DFT results

At the TASK level, P occupying a lattice site of Si with additional H near the interface between a film of HfO₂ and its Si(001) substrate (0.4 Å deep in Si, interface 1, top HfO₂/Si(001) interface) (remark: one site in one model; includes a wider rearrangement of the stack; the same calculation in HSE06 missed its lab check) shows a thermodynamic transition level ε(0/-2) relative to the Si valence band maximum of 0.47 eV.
According to TASK, P on Si's site near the interface of SiO2 on Si(001) (model 3) (1.5 Å deep in the a-SiO₂ layer measured from interface 2, bonded to 4 O) (remark: one site in one model; one charge is only metastable; includes a wider rearrangement of the stack; not converged with the cell's size; the same calculation in HSE06 missed its lab check) has a thermodynamic transition level ε(+1/-1) relative to the Si valence band maximum of 1.50 eV and a thermodynamic transition level ε(0/-1) relative to the Si valence band maximum of 1.44 eV.
According to TASK, V_O+H near the interface of the HfO₂/SiO₂/Si(001) stack (model 2) (0.0 Å deep in Si, interface 1, top SiO₂/Si(001) interface) (remark: one site in one model; the same calculation in HSE06 missed its lab check) has a thermodynamic transition level ε(+1/-1) relative to the Si valence band maximum of 0.59 eV.
At the DFT (r2SCAN) level, an O-vacancy center plus extra F in the near-interface region of the Si₄O₅N₂/Si(001) structure (4.7 Å from interface 1 on the amorphous Si₄O₅N₂ side) (remark: one site in one model; its depth differs with its charge; the same calculation in HSE06 missed its lab check) shows a thermodynamic transition level ε(+1/0) relative to the Si valence band maximum of 0.24 eV.
According to TASK, missing N atom near the interface of a Si₃N₄ film on Si(111) (0.8 Å deep in the a-Si₃N₄ layer measured from interface 1, bonded to 3 Si) (remark: one site in one model; one charge is only metastable; the same calculation in HSE06 missed its lab check) has a thermodynamic transition level ε(+1/0) relative to the Si valence band maximum of 1.04 eV.